Calculated properties

compound, case, method, remark, result
isolated neutral Rb–Hg atom pair, "lowest-energy state found, classical scattering from the repulsive branch, as a function of c.m. collision energy", scalar-relativistic LDA, not checked against measurements, MTCS at 100 eV 5.35 Å²; MTCS at 300 eV 3.42 Å²; MTCS at 1000 eV 1.96 Å²; MTCS at 3000 eV 1.07 Å²
an isolated pair of neutral Se and Cd atoms, "lowest electronic state found, classical scattering by the repulsive part of the potential, by centre-of-mass energy", scalar-relativistic Hartree-Fock, not checked against measurements, MTCS at 100 eV 4.62 Å²; MTCS at 300 eV 2.98 Å²; MTCS at 1000 eV 1.67 Å²; MTCS at 3000 eV 0.871 Å²
isolated neutral Nb–Cd atom pair, "lowest-energy state found, classical scattering from the repulsive branch, as a function of c.m. collision energy", scalar-relativistic ωB97M-V, not checked against measurements, MTCS at 100 eV 5.07 Å²; MTCS at 300 eV 3.19 Å²; MTCS at 1000 eV 1.82 Å²; MTCS at 3000 eV 0.982 Å²
isolated neutral Ne–Cs atom pair, "lowest-energy state found, classical scattering from the repulsive branch, as a function of c.m. collision energy", scalar-relativistic Hartree-Fock, not checked against measurements, MTCS at 100 eV 3.66 Å²; MTCS at 300 eV 2.18 Å²; MTCS at 1000 eV 1.08 Å²
isolated neutral Sb–Lu atom pair, "lowest-energy state found, classical scattering from the repulsive branch, as a function of c.m. collision energy", scalar-relativistic CCSD(T), not checked against measurements, MTCS at 100 eV 5.61 Å²
isolated neutral Ga–Hf atom pair, "lowest-energy state found, classical scattering from the repulsive branch, as a function of c.m. collision energy", scalar-relativistic CCSD(T), not checked against measurements, MTCS at 100 eV 4.48 Å²
isolated neutral Al–Sr atom pair, "lowest-energy state found, classical scattering from the repulsive branch, as a function of c.m. collision energy", scalar-relativistic r2SCAN, not checked against measurements, MTCS at 100 eV 3.95 Å²; MTCS at 300 eV 2.15 Å²; MTCS at 1000 eV 1.03 Å²; MTCS at 3000 eV 0.474 Å²
isolated neutral Be–Ar atom pair, "lowest-energy state found, classical scattering from the repulsive branch, as a function of c.m. collision energy", scalar-relativistic MP2, not checked against measurements, MTCS at 100 eV 1.97 Å²; MTCS at 300 eV 0.896 Å²; MTCS at 1000 eV 0.340 Å²; MTCS at 3000 eV 0.117 Å²
isolated neutral F–Fe atom pair, "lowest-energy state found, classical scattering from the repulsive branch, as a function of c.m. collision energy", scalar-relativistic LDA, not checked against measurements, MTCS at 100 eV 2.14 Å²; MTCS at 300 eV 1.23 Å²; MTCS at 1000 eV 0.617 Å²; MTCS at 3000 eV 0.276 Å²
isolated neutral H–Zr atom pair, "lowest-energy state found, classical scattering from the repulsive branch, as a function of c.m. collision energy", scalar-relativistic CCSD(T), not checked against measurements, MTCS at 100 eV 1.11 Å²; MTCS at 300 eV 0.501 Å²; MTCS at 1000 eV 0.165 Å²; MTCS at 3000 eV 0.0519 Å²
isolated neutral Ge–Y atom pair, "lowest-energy state found, classical scattering from the repulsive branch, as a function of c.m. collision energy", scalar-relativistic LDA, not checked against measurements, MTCS at 100 eV 4.36 Å²; MTCS at 300 eV 2.66 Å²; MTCS at 1000 eV 1.44 Å²; MTCS at 3000 eV 0.764 Å²
isolated neutral Si–Ar atom pair, "lowest-energy state found, classical scattering from the repulsive branch, as a function of c.m. collision energy", scalar-relativistic PBE0, not checked against measurements, MTCS at 100 eV 3.35 Å²; MTCS at 300 eV 1.77 Å²; MTCS at 1000 eV 0.766 Å²; MTCS at 3000 eV 0.322 Å²
homonuclear pair of neutral lithium atoms in isolation, "lowest-energy state found, classical scattering from the repulsive branch, as a function of c.m. collision energy", scalar-relativistic ωB97M-V, not checked against measurements, MTCS at 100 eV 0.602 Å²; MTCS at 300 eV 0.211 Å²; MTCS at 1000 eV 0.0489 Å²
isolated neutral Ti–Sr atom pair, "lowest-energy state found, classical scattering from the repulsive branch, as a function of c.m. collision energy", scalar-relativistic PBE0, not checked against measurements, MTCS at 100 eV 4.12 Å²; MTCS at 300 eV 2.50 Å²; MTCS at 1000 eV 1.29 Å²; MTCS at 3000 eV 0.626 Å²
an isolated pair of neutral Mn and Au atoms, "lowest electronic state found, classical scattering by the repulsive part of the potential, by centre-of-mass energy", scalar-relativistic r2SCAN, not checked against measurements, MTCS at 100 eV 4.40 Å²; MTCS at 300 eV 2.78 Å²; MTCS at 1000 eV 1.59 Å²; MTCS at 3000 eV 0.881 Å²
isolated neutral N–Mn atom pair, "lowest-energy state found, classical scattering from the repulsive branch, as a function of c.m. collision energy", scalar-relativistic LDA, not checked against measurements, MTCS at 100 eV 1.82 Å²; MTCS at 300 eV 1.11 Å²; MTCS at 1000 eV 0.535 Å²; MTCS at 3000 eV 0.222 Å²
isolated neutral Kr–Au atom pair, "lowest-energy state found, classical scattering from the repulsive branch, as a function of c.m. collision energy", scalar-relativistic PBE0, not checked against measurements, MTCS at 100 eV 5.10 Å²; MTCS at 300 eV 3.32 Å²; MTCS at 1000 eV 1.91 Å²; MTCS at 3000 eV 1.05 Å²
an isolated pair of neutral S and Cu atoms, "lowest electronic state found, classical scattering by the repulsive part of the potential, by centre-of-mass energy", scalar-relativistic CCSD(T), "not checked against measurements; less sure, as one determinant describes the pair poorly", MTCS at 3000 eV 0.443 Å²
an isolated pair of neutral P and Fe atoms, "lowest electronic state found, classical scattering by the repulsive part of the potential, by centre-of-mass energy", scalar-relativistic ωB97M-V, not checked against measurements, MTCS at 100 eV 2.90 Å²; MTCS at 300 eV 1.77 Å²; MTCS at 1000 eV 0.875 Å²; MTCS at 3000 eV 0.402 Å²
an isolated pair of neutral Cl and Hf atoms, "lowest electronic state found, classical scattering by the repulsive part of the potential, by centre-of-mass energy", scalar-relativistic r2SCAN, not checked against measurements, MTCS at 100 eV 4.14 Å²; MTCS at 300 eV 2.54 Å²; MTCS at 1000 eV 1.34 Å²; MTCS at 3000 eV 0.692 Å²
isolated neutral Cl–Tl atom pair, "lowest-energy state found, classical scattering from the repulsive branch, as a function of c.m. collision energy", scalar-relativistic PBE0, not checked against measurements, MTCS at 100 eV 4.50 Å²; MTCS at 300 eV 2.77 Å²; MTCS at 1000 eV 1.50 Å²; MTCS at 3000 eV 0.768 Å²
isolated neutral N–Ca atom pair, "lowest-energy state found, classical scattering from the repulsive branch, as a function of c.m. collision energy", scalar-relativistic ωB97M-V, not checked against measurements, MTCS at 100 eV 2.01 Å²
isolated neutral Ti–Te atom pair, "lowest-energy state found, classical scattering from the repulsive branch, as a function of c.m. collision energy", scalar-relativistic Hartree-Fock, not checked against measurements, MTCS at 100 eV 4.90 Å²; MTCS at 300 eV 2.93 Å²; MTCS at 1000 eV 1.48 Å²; MTCS at 3000 eV 0.752 Å²
an isolated pair of neutral S and Ar atoms, "lowest electronic state found, classical scattering by the repulsive part of the potential, by centre-of-mass energy", scalar-relativistic CCSD(T), not checked against measurements, MTCS at 100 eV 3.36 Å²; MTCS at 300 eV 1.93 Å²; MTCS at 1000 eV 0.827 Å²